With r2SCAN+rVV10, we obtain for Sr-substituted Pbca Hf0.5Zr0.5O2 (antipolar orthorhombic), Sr/(all cations) = 3.12%, compensating O vacancy site fraction = 1.56% (Zr16Hf15SrO63 SQS supercell, one configuration, matched to the polar phase's (001) plane at 0% biaxial strain, own lowest-energy orientation) (remark: not checked against measurements) a ΔE vs. polar Pca21 film of -15.0 meV per formula unit.
Calculations on the P21/c phase of ZrO2 (in-plane cell vectors of the polar phase's (101) plane scaled by +3% biaxial strain, own orientation of lowest energy) with r²SCAN (remark: not checked against measurements) yield a ΔE vs. polar Pca21 film of -56.1 meV per formula unit.
With GGA-PBEsol, we obtain for polar orthorhombic (Pca21) Hf0.5Zr0.5O2 with Ga on 12.5% of the cation sites and compensating vacancies on 3.12% of the O sites (clamped to the polar phase's (111) plane at +2% biaxial strain, in its own lowest orientation, one quasi-random Hf14Zr14Ga4O62 cell) (remark: not checked against measurements; the polar phase is strongly distorted; the best-oriented polar phase is strongly distorted) a ΔE vs. polar Pca21 film of -1.6 meV per formula unit.
Calculations on monoclinic P21/c HfO2 with 6.25% cation-site Ba doping and 3.12% of O sites vacant for charge compensation (Hf30Ba2O62 SQS supercell, one configuration, matched to the polar phase's (001) plane at +2% biaxial strain, own lowest-energy orientation) with HSE06 on r2SCAN+rVV10 geometries (remark: not checked against measurements; the monoclinic phase is strongly distorted) yield a ΔE vs. polar Pca21 film of -44.5 meV per formula unit.